Simulation summary

According to DFT-PBE, a sheet of Sb2SSeTe (+4.5% biaxial strain in its plane) has a mean distance to the nearest neighbour of 2.920 Å, a height between the outermost atoms of 6.562 Å, a shortest distance from Te to its first shell of neighbours of 3.024 Å and a longest distance from Te to its first shell of neighbours of 3.024 Å.
According to DFT-PBE, FeCo2Ni (P3m1) (cell parameters taken from IrCo2Ni) has a mean distance to the nearest neighbour of 2.508 Å and a mean distance from the Fe site to its 12 nearest neighbours of 2.600 Å.
According to DFT-PBEsol, GeZrSi2O8 (I-4m2) (cell parameters taken from NbZrSi2O8) has a mean distance to the nearest neighbour of 1.724 Å and a mean distance from the Ge site to its 8 nearest neighbours of 2.141 Å.
At the DFT-PBE level, SnSiO4 (Cmmm) (+1.5% biaxial strain in the (001) plane, other dimensions held) shows a mean distance to the nearest neighbour of 1.874 Å, a shortest distance from Sn to its first shell of neighbours of 2.047 Å and a longest distance from Sn to its first shell of neighbours of 2.144 Å.
At the DFT-PBE level, NaLiNb2O6 (R3) (+3% shear strain between [0001] and [11-20]) shows a mean distance to the nearest neighbour of 1.965 Å, a shortest distance from Nb to its first shell of neighbours of 1.886 Å and a longest distance from Nb to its first shell of neighbours of 2.146 Å.
According to DFT-PBEsol, WMo7Ir5Pt3 (Pm) (+2% uniaxial strain along [001], other dimensions held) has a mean distance to the nearest neighbour of 2.705 Å, a shortest distance from Mo to its first shell of neighbours of 2.659 Å and a longest distance from Mo to its first shell of neighbours of 2.854 Å.
According to DFT (LDA), ordered Mg0.5Hg0.5Se (R3m) ((10-10) in-plane biaxial strain of +2%, no out-of-plane cell relaxation) has a mean distance to the nearest neighbour of 2.605 Å, a shortest distance from Hg to its first shell of neighbours of 2.650 Å and a longest distance from Hg to its first shell of neighbours of 2.666 Å.
At the DFT-PBEsol level, YScGaN3 (I4mm) (cell parameters taken from YScAlN3) shows a mean distance to the nearest neighbour of 2.112 Å and a mean distance from the Ga site to its 6 nearest neighbours of 2.260 Å.
At the DFT-PBEsol level, ordered Sc0.75Ga0.25N (P4/mmm) (cell parameters taken from Sc3InN4) shows a mean distance to the nearest neighbour of 2.226 Å and a mean distance from the Ga site to its 6 nearest neighbours of 2.246 Å.
At the DFT-PBE level, a two-dimensional crystal of ordered InSbSe0.5STe1.5 (cell parameters taken from Bi2Sb2SeS2Te3) shows a mean distance to the nearest neighbour of 2.802 Å, a height between the outermost atoms of 7.106 Å and a mean distance from the In site to its 6 nearest neighbours of 2.943 Å.
According to DFT-r2SCAN, a two-dimensional crystal of WNbSe4 has a mean distance to the nearest neighbour of 2.566 Å, a height between the outermost atoms of 3.700 Å, a lattice constant a of 3.341 Å, a lattice constant b of 6.123 Å and a mean distance from the Nb site to its 8 nearest neighbours of 2.701 Å.
At the DFT-r2SCAN level, Hf3SiO8 (Immm) (-2.25% biaxial strain in the (100) plane, other dimensions held) shows a mean distance to the nearest neighbour of 1.878 Å, a shortest distance from Si to its first shell of neighbours of 1.787 Å and a longest distance from Si to its first shell of neighbours of 1.857 Å.
According to DFT-PBE, Zr3CN (R3c) ((10-10) in-plane biaxial strain of +2%, no out-of-plane cell relaxation) has a mean distance to the nearest neighbour of 2.313 Å, a shortest distance from C to its first shell of neighbours of 2.329 Å and a longest distance from C to its first shell of neighbours of 2.377 Å.
At the DFT-PBEsol level, Sn2GeTe3 (P-3m1) ((0001) in-plane biaxial strain of +2%, no out-of-plane cell relaxation) shows a mean distance to the nearest neighbour of 3.098 Å, a shortest distance from Te to its first shell of neighbours of 3.025 Å and a longest distance from Te to its first shell of neighbours of 3.176 Å.
At the DFT-PBEsol level, Ba3GeS4 (Pm-3m) (cell parameters taken from Ba3SnS4) shows a mean distance to the nearest neighbour of 3.115 Å and a mean distance from the Ge site to its 6 nearest neighbours of 3.115 Å.
According to DFT-PBE, rock-salt TiN (Fm-3m) ((110) in-plane biaxial strain of +1.5%, no out-of-plane cell relaxation) has a mean distance to the nearest neighbour of 2.141 Å, a shortest distance from N to its first shell of neighbours of 2.141 Å and a longest distance from N to its first shell of neighbours of 2.156 Å.
According to DFT-PBEsol, orthorhombic PtSi (Pnma) ([100]–[001] shear strain: +1.2%) has a mean distance to the nearest neighbour of 2.422 Å, a shortest distance from Pt to its first shell of neighbours of 2.411 Å and a longest distance from Pt to its first shell of neighbours of 2.908 Å.
At the DFT-PBE level, ordered Mg0.5Hg0.5B2C2 (P2/m) (cell parameters taken from MgCdB4C4) shows a mean distance to the nearest neighbour of 1.757 Å and a mean distance from the Hg site to its 14 nearest neighbours of 2.715 Å.
According to DFT-PBE, ScPO4 (I-4) ((001) in-plane biaxial strain of +2.4%, no out-of-plane cell relaxation) has a mean distance to the nearest neighbour of 1.633 Å, a shortest distance from O to its first shell of neighbours of 1.559 Å and a longest distance from O to its first shell of neighbours of 1.559 Å.
According to DFT-r2SCAN, WO3 (P-42_1m) (uniaxially strained by +1.5% along [110], zero transverse strain) has a mean distance to the nearest neighbour of 1.784 Å, a shortest distance from W to its first shell of neighbours of 1.764 Å and a longest distance from W to its first shell of neighbours of 2.151 Å.
According to rev-vdW-DF2, a sheet of V3SSe2Te3 has a mean distance to the nearest neighbour of 2.526 Å, a height between the outermost atoms of 16.47 Å, a lattice constant a of 3.458 Å and a mean distance from the V site to its 6 nearest neighbours of 2.574 Å.
According to DFT-PBEsol, C15 CaAl2 (Fd-3m) ((001) in-plane biaxial strain of +3%, no out-of-plane cell relaxation) has a mean distance to the nearest neighbour of 3.002 Å, a shortest distance from Ca to its first shell of neighbours of 3.309 Å and a longest distance from Ca to its first shell of neighbours of 3.506 Å.
According to DFT-r2SCAN, Ag5In4Sn (Cm) ((010) in-plane biaxial strain of +2%, no out-of-plane cell relaxation) has a mean distance to the nearest neighbour of 2.945 Å, a shortest distance from In to its first shell of neighbours of 2.926 Å and a longest distance from In to its first shell of neighbours of 3.899 Å.
At the DFT-PBE level, KSbO2S (P4mm) ([001]–[110] shear strain: +4.5%) shows a mean distance to the nearest neighbour of 2.237 Å, a shortest distance from K to its first shell of neighbours of 2.756 Å and a longest distance from K to its first shell of neighbours of 2.827 Å.
At the DFT-r2SCAN level, NbTi3O8 (Pmm2) ((010) in-plane biaxial strain of +2.4%, no out-of-plane cell relaxation) shows a mean distance to the nearest neighbour of 1.891 Å, a shortest distance from Ti to its first shell of neighbours of 1.813 Å and a longest distance from Ti to its first shell of neighbours of 2.063 Å.
According to DFT-PBE, Tl6TeO6 (R-3) (uniaxially strained by +2.25% along [1-100], zero transverse strain) has a mean distance to the nearest neighbour of 2.174 Å, a shortest distance from O to its first shell of neighbours of 1.973 Å and a longest distance from O to its first shell of neighbours of 1.981 Å.
According to PBE+D3(BJ), MoSnS3Se (P3m1) (cell parameters taken from VSnS3Se) has a mean distance to the nearest neighbour of 2.515 Å and a mean distance from the Mo site to its 6 nearest neighbours of 2.517 Å.
According to DFT-PBEsol, YTiO3 (P6_3/mmc) (cell parameters taken from YScO3) has a mean distance to the nearest neighbour of 2.076 Å and a mean distance from the Ti site to its 5 nearest neighbours of 2.034 Å.
According to DFT-PBE, Zr2Al3C4 (P6_3/mmc) (uniaxially strained by +2% along [11-20], zero transverse strain) has a mean distance to the nearest neighbour of 2.123 Å, a shortest distance from Al to its first shell of neighbours of 1.955 Å and a longest distance from Al to its first shell of neighbours of 2.081 Å.
At the DFT-PBEsol level, Sn2Ge3Se2Te3 (Cm) (+3% biaxial strain in the (001) plane, other dimensions held) shows a mean distance to the nearest neighbour of 2.776 Å, a shortest distance from Sn to its first shell of neighbours of 2.849 Å and a longest distance from Sn to its first shell of neighbours of 3.298 Å.
According to DFT-PBE, TiVGe2 (Pmm2) (+0.75% shear strain between [001] and [010]) has a mean distance to the nearest neighbour of 2.652 Å, a shortest distance from Ti to its first shell of neighbours of 2.681 Å and a longest distance from Ti to its first shell of neighbours of 2.946 Å.
At the r2SCAN+D3(BJ) level, HgCl (I4/mmm) (cell parameters taken from HgBr) shows a mean distance to the nearest neighbour of 2.447 Å and a mean distance from the Cl site to its first shell of neighbours of 2.447 Å.